orthorhombic W2SiC [Imm2]
functional: LDA
density of states within about 0.4 eV of the Fermi level: 0.288 states/eV per atom

orthorhombic LaPtAs [Cmcm]
functional: PBEsol
density of states within about 0.4 eV of the Fermi level: 0.387 states/eV per atom

Ta2W2Cu [I4/mmm]
functional: PBEsol
density of states within about 0.4 eV of the Fermi level: 0.657 states/eV per atom
highest zone-centre vibration of the computed cell: 212.3 cm⁻¹

monoclinic Hf2Zr2Co4ZnCd [C2]
functional: LAK
density of states within about 0.4 eV of the Fermi level: 0.790 states/eV per atom

trigonal TaNb5S6 [P-31m], (0001) plane strained biaxially by +3%, remaining dimensions unchanged
functional: LDA
density of states within about 0.4 eV of the Fermi level: 0.636 states/eV per atom
energy relative to the unstrained cell: 33.99 meV/atom
mean in-plane stress, positive in tension: 11.46 GPa

monoclinic YSc3Al4Sn4 [Cm]
functional: PBEsol
density of states within about 0.4 eV of the Fermi level: 0.417 states/eV per atom
shear modulus (Hill average): 33.17 GPa
Young's modulus (Hill average): 86.71 GPa
Poisson's ratio (Hill average): 0.307
longitudinal speed of sound in a polycrystal: 4.769 km/s
transverse speed of sound in a polycrystal: 2.518 km/s

monoclinic Sn5Si7 [Cm], under 1.5 GPa pressure
functional: r²SCAN
density of states within about 0.4 eV of the Fermi level: 0.091 states/eV per atom

rhombohedral CaNi4O8 [R-3m], ε_[0001] = -1%, uniaxial
functional: PBEsol
density of states within about 0.4 eV of the Fermi level: 0.616 states/eV per atom
spin polarisation near the Fermi level: 32.92 %
largest spin moment on one atom: 1.224 μB
energy relative to the unstrained cell: 0.395 meV/atom
uniaxial stress, positive in tension: -1.073 GPa

rhombohedral Ge3Sb2S6 [R3m]
functional: HSE06
density of states within about 0.4 eV of the Fermi level: 0.128 states/eV per atom

tetragonal TaNbCo4Al6 [I4/mmm], (100) in-plane biaxial strain of -0.5%
functional: PBEsol
density of states within about 0.4 eV of the Fermi level: 0.519 states/eV per atom
energy relative to the unstrained cell: 0.638 meV/atom
mean in-plane stress, positive in tension: -1.580 GPa

Mg6NbV2Pb3 [C2/m]
functional: vdW-DF-C09
density of states within about 0.4 eV of the Fermi level: 0.703 states/eV per atom
spin polarisation near the Fermi level: 30.70 %
largest spin moment on one atom: 2.487 μB

Ta2TiAl9 [Fmmm]
functional: r2SCAN-L
density of states within about 0.4 eV of the Fermi level: 0.264 states/eV per atom

orthorhombic LuAgCuZn3 [Amm2]
functional: PBEsol+D3(BJ)
density of states within about 0.4 eV of the Fermi level: 0.414 states/eV per atom

Ba3Ca5Cd2 [P1]
functional: r2SCAN+D3(BJ)
density of states within about 0.4 eV of the Fermi level: 1.067 states/eV per atom
energy of mixing from Ca4Cd and Ba4Cd in the I4/m structure: 33.05 meV/atom

tetragonal Rh3Pt3Au2Zn4 [I4/mmm]
functional: r2SCAN-L
density of states within about 0.4 eV of the Fermi level: 0.676 states/eV per atom

monoclinic ordered Zr0.5Ti0.5Te3 [Pm]
functional: LDA
density of states within about 0.4 eV of the Fermi level: 0.345 states/eV per atom
highest zone-centre vibration of the computed cell: 250.9 cm⁻¹

trigonal Nb5RuCN5 [P3m1]
functional: rev-vdW-DF2
density of states within about 0.4 eV of the Fermi level: 0.534 states/eV per atom

trigonal ordered NbS0.75Se1.25 [P3m1], ε_[1-100] = -2.4%, uniaxial
functional: r2SCAN+rVV10
density of states within about 0.4 eV of the Fermi level: 0.693 states/eV per atom

trigonal ordered Sn0.25Si0.75 [P3m1]
functional: r²SCAN
density of states within about 0.4 eV of the Fermi level: 0.090 states/eV per atom

HfNbN2 [P-6m2], 3 + 3 superlattice
functional: HSE06
density of states within about 0.4 eV of the Fermi level: 0.236 states/eV per atom

tetragonal Ru3RhSn8 [P422], (100) in-plane biaxial strain of -1%
functional: HSEsol+SOC
density of states within about 0.4 eV of the Fermi level: 0.393 states/eV per atom
energy relative to the unstrained cell: 3.295 meV/atom
mean in-plane stress, positive in tension: -2.871 GPa

rhombohedral Pt3STe3Se2 [R3]
functional: HSE06+D3(BJ)
density of states within about 0.4 eV of the Fermi level: 0.240 states/eV per atom

La6Te4SO [C2/m]
functional: r2SCAN+rVV10
density of states within about 0.4 eV of the Fermi level: 0.560 states/eV per atom
energy of mixing from La3Te2S and La3Te2O in the P-3m1 structure: 13.63 meV/atom

trigonal SnMo4S3Se7 [P3m1]
functional: r²SCAN
density of states within about 0.4 eV of the Fermi level: 0.505 states/eV per atom